First-principles data

Within PBE+D3, MgZnO2 [P-4m2] is found to have a mixing energy relative to ZnO and MgO in the F-43m structure of -10.96 meV/atom.